Calculated properties

LiYH4 (Pban) was studied in HSEsol, where its calculated minimum direct band gap equals 3.48 eV, its calculated band gap including spin-orbit coupling equals 3.07 eV, its calculated density equals 2.61 g cm⁻³ and its energy relative to the most stable decomposition products equals 111 meV per atom.